YPO4 (100)/GdVO4 (100) interface; r²SCAN+rVV10; work of separation per unit area 1.81 J/m²; shortest film–substrate distance 2.24 Å; interface dipole Δ 0.129 eV
Pca21 CoAsS(010) on I-4 Cu2ZnSnS4(100); r²SCAN+rVV10; work of separation per unit area 0.888 J/m²; shortest film–substrate distance 2.21 Å; interface dipole Δ 0.293 eV
Pm-3m ScPd3(100) on P-6m2 WC(10-10); r²SCAN+rVV10; work of separation per unit area 4.43 J/m²; shortest film–substrate distance 2.19 Å; work function of ScPd3 minus that of WC -1.39 eV
Pm-3m CsCl(110) on Pbcn MgTe2O5(110); r²SCAN+rVV10; work of separation per unit area 0.338 J/m²; shortest film–substrate distance 2.58 Å; interface dipole Δ -1.67 eV